First-principles data

scheelite-type yttrium orthovanadate was studied in HSE06 hybrid DFT, where its theoretical smallest valence-to-conduction band gap at the same k-point equals 4.534 eV. Experimentally, YVO4 (I41/amd) has a band gap of 3.8 eV. A neutral Cr vacancy in CrPt5As in P4/mmm (28-atom cell) was studied in optB88-vdW, where its electronic DOS in a window of about ±0.4 eV centered on the Fermi energy equals 0.751 states/eV per atom, its spin polarization near EF equals 54.28 %, its net spin magnetic moment per cell equals 8.097 μB and its largest single-site spin moment (m_max) equals 2.705 μB. Within DFT (PBEsol), a C-for-N substitution (C_N) in NTiZr3 in R-3m, No. 166 (site fraction 1/7) is found to have an electronic DOS in a window of about ±0.4 eV centered on the Fermi energy of 0.938 states/eV per atom. Within r2SCAN meta-GGA, AlCo4RuSi4 in Amm2, No. 38 (remark: doubtful: it includes the strain energy of another functional's geometry) is found to have a ΔHf of -0.47 eV per atom.